Simulation summary

HISS gives the •C≡Si3 defect near the interface of SiO2 on polar-face 4H-SiC in model 2 (0.8 Å into the 4H-SiC from interface 2, the C face, (000-1), of 4H-SiC against SiO2, total charge 0, reaction: C• + H2 → C-H + H) (remark: one path at one site in one model; the same calculation in HSE06 missed its lab check) an apparent reaction barrier measured from the isolated neutral dangling bond and gaseous H2 of 1.02 eV, a ΔEFS vs. DB⁰ + H2(g) of 0.69 eV and a reaction energy for infinitely separated reactants and products of 0.11 eV.